| formula | space group | case | experimental value | functional | remark | calculated band gap [eV] |
|---|---|---|---|---|---|---|
| Al₄P₂AsSb | Cm, #8 | (010) surface plane, 4.1-Å-thick slab | - | PBE+D3(BJ) | - | 2.01 |
| FeAs₄ | C2/c, #15 | - | - | LDA+U | - | 0.56 |
| marcasite-type FeP2 | Pnnm | (010) surface, 14.0 Å film | bulk FeP2 (C18, Pnnm): band gap = 0.4 eV | LDA | doubtful | 0.00 |
| TiPtSe₂Te₂ | P3m1, #156 | 2D form, 1-layer slab | - | r²SCAN+SOC | - | 0.00 |
| Al2B3As3P2 | Cm | - | - | HSE06@PBE | - | 0.86 |
| PbSnSTe | R3m, #160 | (11-20) surface plane, 8.8-Å-thick slab | - | GGA-PBE | - | 0.96 |
| Li₂TaNbO₆ | Amm2, #38 | - | - | LDA | - | 3.18 |
| α-cristobalite germanium dioxide | P4₁2₁2, #92 | (001) surface plane, 7.3-Å-thick slab | bulk GeO2 (rutile, P42/mnm): band gap = 4.6 eV | HSE06@PBE | - | 3.90 |
| ZnGeN₂ (zinc germanium nitride) | R3m, #160 | - | ZnGeN2 (orthorhombic, Pna21): band gap = 3.3 eV | r²SCAN | - | 0.00 |
| In₆Al₂As₅PSb₂ | Imm2, #44 | - | - | HSE06 | - | 0.67 |
| trigonal tellurium | P3₁21, #152 | (10-11) surface plane, 14.8-Å-thick slab | bulk Te (hexagonal, P3121): band gap = 0.32 eV (electrical conductivity) | GGA-PBEsol | - | 0.00 |
| Ba₂Sr₂BiSb | Imm2, #44 | - | - | HSE06 | - | 0.00 |
| orthorhombic magnesium silicon nitride | Pna2₁, #33 | (010) surface plane, 16.2-Å-thick slab | bulk MgSiN2 (Pna21): band gap = 5.6 eV (X-ray emission and absorption) | HSE06 | - | 4.26 |
| InGa₂AlSbAs₃ | Cm, #8 | - | - | PBE+D3 | doubtful: the gap is so narrow that the bands may be crossed or inverted | 0.03 |
| Co₂AlPb₂ | P-3m1, #164 | (10-10) surface plane, 10.4-Å-thick slab | - | PBE+rVV10L | - | 0.00 |
| As₂Se₃ (arsenic triselenide) | P2₁/c, #14 | 2D form, 1-layer slab | bulk As2Se3 (P21/c): band gap = 1.8 eV | HSE06 | - | 2.23 |